TaSnSe4 (P-3m1), neutral Sn-on-Se antisite (next to 3 Ta), 24-atom cell by PBE+D3(BJ) -> average outward displacement of the defect's nearest neighbors 0.070 angstrom, maximum host-atom displacement 0.148 angstrom
rhombohedral ordered Ga₀.₆Al₀.₄As (#160), point defect V_As× (site 3 of 5), 40-atom host supercell by DFT (PBE) -> average outward displacement of the defect's nearest neighbors -0.171 angstrom, maximum host-atom displacement 0.499 angstrom
monoclinic ordered GaP₀.₂As₀.₈ (#8), point defect V_Ga× (site 2 of 5), 30-atom host supercell by DFT (PBEsol) -> average outward displacement of the defect's nearest neighbors -0.266 angstrom, maximum host-atom displacement 0.291 angstrom
WMo3S7Se (P3m1), neutral S vacancy (site 2 of 7), 48-atom cell by PBE+D3(BJ) -> average outward displacement of the defect's nearest neighbors -0.045 angstrom, maximum host-atom displacement 0.050 angstrom
rhombohedral ordered LiCl₀.₅I₀.₅ (#166), point defect I_Cl×, 28-atom host supercell by DFT (PBE) -> average outward displacement of the defect's nearest neighbors 0.181 angstrom, maximum host-atom displacement 0.189 angstrom
trigonal ordered W₀.₅Mo₀.₅S₁.₂₅Se₀.₇₅ (#156), point defect V_W× (site 1 of 2), 36-atom host supercell by r²SCAN+D3(BJ) -> average outward displacement of the defect's nearest neighbors 0.080 angstrom, maximum host-atom displacement 0.154 angstrom
hexagonal La₅Pb₃Cl (#193), point defect V_Cl×, 36-atom host supercell by DFT (PBEsol) -> average outward displacement of the defect's nearest neighbors -0.063 angstrom, maximum host-atom displacement 0.073 angstrom
monoclinic ordered Sc₀.₅Ga₀.₁₂₅Al₀.₃₇₅N (#6), point defect V_Al× (site 1 of 3), 32-atom host supercell by DFT (PBEsol) -> average outward displacement of the defect's nearest neighbors 0.176 angstrom, maximum host-atom displacement 0.215 angstrom
monoclinic ordered Si₂.₅Ge₀.₅C₂ (#8), point defect V_C× (site 2 of 2), 30-atom host supercell by DFT (PBE) -> average outward displacement of the defect's nearest neighbors -0.064 angstrom, maximum host-atom displacement 0.457 angstrom
tetragonal ordered InAs₀.₅Sb₀.₅ (#115), point defect V_Sb×, 32-atom host supercell by DFT (PBE) -> average outward displacement of the defect's nearest neighbors -0.427 angstrom, maximum host-atom displacement 0.618 angstrom
orthorhombic copper gallium sulfide (CuGaS₂) (#31), point defect V_Cu×, 32-atom host supercell by DFT (r2SCAN) -> average outward displacement of the defect's nearest neighbors -0.054 angstrom, maximum host-atom displacement 0.108 angstrom
hexagonal TiSiC₂ (#186), point defect V_C× (next to 3 Si and 1 Ti), 32-atom host supercell by DFT (PBEsol) -> average outward displacement of the defect's nearest neighbors 0.022 angstrom, maximum host-atom displacement 0.210 angstrom
WCu (P4/mmm), neutral W vacancy, 32-atom cell by DFT (PBE) -> average outward displacement of the defect's nearest neighbors -0.029 angstrom, maximum host-atom displacement 0.044 angstrom
tetragonal ordered Rb₁.₅K₀.₅HF (#139), point defect V_F×, 32-atom host supercell by DFT (r2SCAN) -> average outward displacement of the defect's nearest neighbors 0.130 angstrom, maximum host-atom displacement 0.204 angstrom
GaAl4P5 (Imm2), neutral P-on-Al antisite (site 2 of 2), 30-atom cell by DFT (r2SCAN) -> average outward displacement of the defect's nearest neighbors 0.042 angstrom, maximum host-atom displacement 0.053 angstrom
tetragonal ordered W₀.₅Mo₀.₅Ge₀.₅Si₁.₅ (#99), point defect W_Mo×, 24-atom host supercell by DFT (PBEsol) -> average outward displacement of the defect's nearest neighbors 0.003 angstrom, maximum host-atom displacement 0.005 angstrom
Ge3Si3N8 (Pm), neutral Ge vacancy (site 3 of 3), 28-atom cell by DFT (PBE) -> average outward displacement of the defect's nearest neighbors 0.075 angstrom, maximum host-atom displacement 0.175 angstrom
rhombohedral ordered LiTa₀.₅Nb₀.₅O₃ (#146), point defect V_Ta×, 40-atom host supercell by DFT (PBE) -> average outward displacement of the defect's nearest neighbors 0.331 angstrom, maximum host-atom displacement 0.597 angstrom
hexagonal SrCuSb (#194), point defect V_Cu×, 24-atom host supercell by DFT (r2SCAN) -> average outward displacement of the defect's nearest neighbors -0.004 angstrom, maximum host-atom displacement 0.043 angstrom
cubic InBTeF₄ (#216), point defect Te_In×, 28-atom host supercell by DFT (PBE) -> average outward displacement of the defect's nearest neighbors -0.015 angstrom, maximum host-atom displacement 0.076 angstrom
RbC2N3 (Pbcm), neutral Rb vacancy, 24-atom cell by DFT (PBEsol) -> average outward displacement of the defect's nearest neighbors 0.224 angstrom, maximum host-atom displacement 0.479 angstrom
NiFeSb (R3m), neutral Sb vacancy, 24-atom cell by DFT (r2SCAN) -> average outward displacement of the defect's nearest neighbors 0.025 angstrom, maximum host-atom displacement 0.116 angstrom
hexagonal NbWTe₄ (#187), point defect W_Te× (next to 3 Nb), 24-atom host supercell by rev-vdW-DF2 -> average outward displacement of the defect's nearest neighbors -0.205 angstrom, maximum host-atom displacement 0.217 angstrom
orthorhombic silver(III) oxide (Ag₂O₃) (#43), point defect V_O× (2-fold site), 30-atom host supercell by DFT (PBE) -> average outward displacement of the defect's nearest neighbors -0.132 angstrom, maximum host-atom displacement 0.159 angstrom
cubic Si₄GeC₃ (#215), point defect Si_Ge×, 32-atom host supercell by DFT (PBE) -> average outward displacement of the defect's nearest neighbors -0.027 angstrom, maximum host-atom displacement 0.027 angstrom
LuAu2In (Fm-3m), neutral Lu-on-Au antisite, 32-atom cell by DFT (PBE) -> average outward displacement of the defect's nearest neighbors 0.169 angstrom, maximum host-atom displacement 0.248 angstrom
orthorhombic MgZnSiO₄ (#74), point defect V_O× (next to 1 Mg, 2 Si and 1 Zn), 28-atom host supercell by DFT (r2SCAN) -> average outward displacement of the defect's nearest neighbors -0.117 angstrom, maximum host-atom displacement 0.707 angstrom
CdBe3SSe3 (R3m), neutral Se-on-S antisite, 32-atom cell by DFT (PBEsol) -> average outward displacement of the defect's nearest neighbors 0.097 angstrom, maximum host-atom displacement 0.097 angstrom
monoclinic ordered Hf₀.₅Zr₀.₅O₂ (#11), point defect V_Hf×, 24-atom host supercell by DFT (PBEsol) -> average outward displacement of the defect's nearest neighbors 0.256 angstrom, maximum host-atom displacement 0.444 angstrom
O3-NaCoO2 (R-3m), neutral O vacancy, 28-atom cell by DFT (PBEsol) -> average outward displacement of the defect's nearest neighbors -0.045 angstrom, maximum host-atom displacement 0.058 angstrom
cubic KRbAgAlF₆ (#216), point defect V_F×, 40-atom host supercell by DFT (PBEsol) -> average outward displacement of the defect's nearest neighbors -0.081 angstrom, maximum host-atom displacement 0.976 angstrom
rock-salt hafnium nitride (#225), point defect V_Hf×, 32-atom host supercell by DFT (PBEsol) -> average outward displacement of the defect's nearest neighbors 0.047 angstrom, maximum host-atom displacement 0.051 angstrom